Task: estimate the DFT (r2SCAN) result for wurtzite ZnS with Mg on 16.7% of the cation sites (stress-free, one quasi-random Zn40Mg8S48 cell, uniform polarization reversal through the layered hexagonal structure).
Answer: spontaneous polarization (half the charge switched along c) 62.0 μC/cm²

Q: What does DFT (LDA) give for wurtzite BeO with Zn on 50% of the cation sites (stress-free, one quasi-random Be24Zn24O48 cell, uniform polarization reversal through the layered hexagonal structure)?
A: The spontaneous polarization (half the charge switched along c) is 103.7 μC/cm².

Q: What does DFT-PBEsol give for Mg-doped wurtzite ZnS with Mg on 25% of cation sites (zero stress, single Zn36Mg12S48 SQS, homogeneous polarization switching via the nonpolar h-BN-like phase)?
A: The spontaneous polarization (half the charge switched along c) is 61.9 μC/cm².